Computed values

According to LAK on r2SCAN geometries, a Ga atom (bonded to 4 O; 3.48 Å from the defect) at an O vacancy (charge +2; the missing O was bonded to 1 In, 1 Ga and 1 Zn; nearest metals In at 2.2 Å, Zn at 2.7 Å, Ga at 2.8 Å, Zn at 3.0 Å and Zn at 3.2 Å) in low-density amorphous structure of InGaZnO₄ at 5.24 grams per cubic centimetre (remark: such values missed their lab check; a learned potential made the glass) has a gallium-71 quadrupolar coupling C_Q of 16.9 MHz.